Q: What does r²SCAN+U give for LiNi4O5 (I4/m) (wavelength: 633, thickness: 10)?
A: The least plasma energy over polarisations is 0.33 eV, the ratio of the second-greatest to the greatest of the three principal plasma energies is 1, the width of the clear window above the lowest plasmon is 1.70 eV, the reflectance at 633 nm is 33 %, the plasmonic quality −ε1/ε2 at 633 nm is 0.00 and the lightness L* is 45.

Q: What does r²SCAN+rVV10 give for CuCd2GaTe4 (I-4)?
A: The volume is 30.5 Å³ per atom.

Task: estimate the r²SCAN with the gap of HSE06, with independent particles result for ZnAlSbTe (R3m).
Answer: film's extinction coefficient k at 365 nm 1.39 and film's refractive index n at 365 nm 4.16

Q: What does DFT-r2SCAN give for SrAuSi3 (I4mm)?
A: The bulk modulus is 90 GPa.

Q: What does DFT-HSE06 give for KNO2 (Cm)?
A: The calculated band gap is 4.43 eV.

Task: estimate the DFT-r2SCAN result for NdPt3B (P4mm) (remark: 4f moments left out).
Answer: net moment 0.00 μB per atom

Task: estimate the an optimally tuned hybrid (PBE-based, with a spin-orbit correction) result for BaPbSi2O6 (Cmcm).
Answer: calculated excess of the least direct gap over the band gap, by the optimally tuned hybrid 0.30 eV

Task: estimate the r²SCANh result for ZrCuSiAs-type LaZnAsO.
Answer: energy of formation -2.12 eV per atom

Task: estimate the r²SCAN, from the optical spectrum result for ThCu2Si2 (I4/mmm).
Answer: plasma energy of the free electrons 3.72 eV

Task: estimate the r²SCAN, Reuss's bound at 300 K result for Ga2TeS2 (I4_1md).
Answer: Reuss bulk modulus at 300 K by r2SCAN 29.4 GPa

Task: estimate the DFT-r2SCAN result for NaAlH4 (I4_1/a).
Answer: net moment 0.00 μB per atom

Q: What does DFT-r2SCAN give for the (10-12) surface of Cr2AlC MAX phase (P63/mmc)?
A: The surface energy is 2.07 J/m².